Computed values

We ran PET-MAD-S 1.6 (machine-learned potential) on the (100) tetragonal LaIrSi3 surface (space group I4mm) (film 4.3 angstroms in thickness) and found that its surface energy is 1.31 J/m².

When the (100) tetragonal AuCuAl4 surface (space group I422) (film 12.3 angstroms in thickness) is calculated with DFT-PBE (remark: doubtful: it includes the strain energy of another functional's geometry), the surface energy is 1.15 J/m².

We ran DFT-PBE on the (10-10) hexagonal AlInO3 surface (space group P63/mmc) (film 11.4 angstroms in thickness) and found that its surface energy is 0.89 J/m².

When the (11-20) rhombohedral BaHfO2 surface (space group R3m) (film 7.3 angstroms in thickness) is calculated with DFT-PBEsol, the surface energy is 0.16 J/m².